gaseous SiF2(OSiMe3), name: difluoro(trimethylsiloxo)silicon | ωB97M-V//ωB97X-D3(BJ) | Si 3s weight in the hole orbital created by vertical ionization 35 % | Si 3p weight in the hole orbital created by vertical ionization 31 % | F 2p weight in the hole orbital created by vertical ionization 14 % | O 2p weight in the hole orbital created by vertical ionization 11 % | share of the vertical-ionization hole orbital not accounted for by the isolated atoms' occupied shells 6 % | RMS radius of the vertically ionized orbital 1.6 Å
gaseous Si(OH)2, name: dihydroxosilicon | ωB97M-V//ωB97X-D3(BJ) | Si 3s weight in the hole orbital created by vertical ionization 45 % | Si 3p weight in the hole orbital created by vertical ionization 26 % | O 2p weight in the hole orbital created by vertical ionization 21 % | RMS radius of the vertically ionized orbital 1.6 Å
gaseous SiOBr, name: bromooxosilicon | ωB97M-V//ωB97X-D3(BJ) | Si 3s weight in the hole orbital created by vertical ionization 32 % | Br 4p weight in the hole orbital created by vertical ionization 24 % | O 2p weight in the hole orbital created by vertical ionization 23 % | Si 3p weight in the hole orbital created by vertical ionization 17 % | share of the vertical-ionization hole orbital not accounted for by the isolated atoms' occupied shells 5 % | RMS radius of the vertically ionized orbital 1.8 Å
gaseous Si(OMe)2, name: dimethoxosilicon | ωB97M-V//ωB97X-D3(BJ) | Si 3s weight in the hole orbital created by vertical ionization 40 % | Si 3p weight in the hole orbital created by vertical ionization 27 % | O 2p weight in the hole orbital created by vertical ionization 22 % | C 2p weight in the hole orbital created by vertical ionization 4 % | RMS radius of the vertically ionized orbital 1.6 Å
gaseous SiF2Br, name: bromodifluorosilyl radical | ωB97M-V//ωB97X-D3(BJ) | Si 3s weight in the hole orbital created by vertical ionization 32 % | Si 3p weight in the hole orbital created by vertical ionization 28 % | Br 4p weight in the hole orbital created by vertical ionization 22 % | F 2p weight in the hole orbital created by vertical ionization 13 % | share of the vertical-ionization hole orbital not accounted for by the isolated atoms' occupied shells 6 % | RMS radius of the vertically ionized orbital 1.7 Å
gaseous SiCl2(SMe2), name: dichloro(dimethyl sulfide)silicon | ωB97M-V//ωB97X-D3(BJ) | Si 3s weight in the hole orbital created by vertical ionization 31 % | Si 3p weight in the hole orbital created by vertical ionization 29 % | Cl 3p weight in the hole orbital created by vertical ionization 25 % | S 3p weight in the hole orbital created by vertical ionization 10 % | RMS radius of the vertically ionized orbital 2.0 Å
gaseous SiF(OH)2, name: fluorodihydroxosilicon | ωB97M-V//ωB97X-D3(BJ) | Si 3s weight in the hole orbital created by vertical ionization 34 % | Si 3p weight in the hole orbital created by vertical ionization 29 % | O 2p weight in the hole orbital created by vertical ionization 22 % | F 2p weight in the hole orbital created by vertical ionization 7 % | share of the vertical-ionization hole orbital not accounted for by the isolated atoms' occupied shells 7 % | RMS radius of the vertically ionized orbital 1.6 Å
gaseous SiF(OEt), name: ethoxofluorosilicon | ωB97M-V//ωB97X-D3(BJ) | Si 3s weight in the hole orbital created by vertical ionization 48 % | Si 3p weight in the hole orbital created by vertical ionization 27 % | F 2p weight in the hole orbital created by vertical ionization 9 % | O 2p weight in the hole orbital created by vertical ionization 7 % | C 2p weight in the hole orbital created by vertical ionization 4 % | RMS radius of the vertically ionized orbital 1.6 Å
gaseous Si(OMe)(OEt), name: ethoxo(methoxo)silicon | ωB97M-V//ωB97X-D3(BJ) | Si 3s weight in the hole orbital created by vertical ionization 40 % | Si 3p weight in the hole orbital created by vertical ionization 28 % | O 2p weight in the hole orbital created by vertical ionization 22 % | C 2p weight in the hole orbital created by vertical ionization 4 % | RMS radius of the vertically ionized orbital 1.6 Å
gaseous SiF(NH2), name: amidofluorosilicon | ωB97M-V//ωB97X-D3(BJ) | Si 3s weight in the hole orbital created by vertical ionization 46 % | Si 3p weight in the hole orbital created by vertical ionization 29 % | F 2p weight in the hole orbital created by vertical ionization 9 % | N 2p weight in the hole orbital created by vertical ionization 7 % | RMS radius of the vertically ionized orbital 1.5 Å
gaseous SiCl(OH)2, name: chlorodihydroxosilicon | ωB97M-V//ωB97X-D3(BJ) | Si 3s weight in the hole orbital created by vertical ionization 30 % | Si 3p weight in the hole orbital created by vertical ionization 29 % | O 2p weight in the hole orbital created by vertical ionization 20 % | Cl 3p weight in the hole orbital created by vertical ionization 14 % | share of the vertical-ionization hole orbital not accounted for by the isolated atoms' occupied shells 6 % | RMS radius of the vertically ionized orbital 1.7 Å